Simulation summary

At the r2SCAN level, the (110) surface plane of anti-post-perovskite V$_3$PN (11.7 Å thick film) shows an average distance from each atom to its closest neighbor of 2.020 Å, a slab thickness between the outermost nuclei of 10.85 Å and a closest atom–atom distance of 1.870 Å.
At the HSE12 level, the (110) surface plane of Ba1 Pt2 Y1 (P4/mmm) (7.5 Å thick film) shows an electron work function of 2.5 eV.
At the r2SCAN level, Mo substituting for La (site 1 of 2) in cubic La2O3 (Ia-3) (1 in 16) shows a total spin magnetic moment of the cell of 3 Bohr magnetons.
At the r2SCAN level, neutral interstitial Cu ($\mathrm{Cu_{i}}$) in Ba1 Cr1 O6 Se1 (C2) (vs. pure elements, 27 atoms/cell) (remark: doubtful) shows a defect formation energy of 0.0 eV.
According to HSE12+SOC, a (11-20) film of MgZnIn (about 9 Å thick, with Sn for the outermost In) has an electron work function of 4.3 eV.
According to HSE06, Ge4 Si3 Ta1 (P$\bar{4}$3m) has a computed E$_g$ of 0.0 eV.
At the r2SCAN+D3(BJ) level, Sn2WMo2S10 (Cm) shows an electron effective mass m* of 1.37 m_e.
According to BEEF-vdW, tetrataenite (NiFe) has a DOS near E$_F$ (about ±0.4 eV) of 0.754 states/eV per atom, a spin polarization ratio near the Fermi energy of -47.67 % and a largest local magnetic moment (spin contribution) of 2.655 Bohr magnetons. When Fe0.5Ni0.5 (alloy, Fm-3m) is measured, the ordered moment is 2.6 μB (for Fe, neutron diffraction and magnetometry).